Calculated properties

[PBEsol] Ni3AgSn3 (Cm), (010) surface, 4.1 Å film: work function = 4.54 eV